Simulation summary

Sn₂Ge₂STe₃ (space group R3m, rhombohedral), biaxially strained by +1.5% in the (0001) plane / r2SCAN / lowest optical phonon at the zone centre (negative if imaginary) 35.66 cm⁻¹